DFT results

When monoclinic ScGa<sub>2</sub>AlO<sub>6</sub> (space group Cm, No. 8) is calculated with DFT-PBEsol, the cell volume per atom is 10.8 Å³ per atom.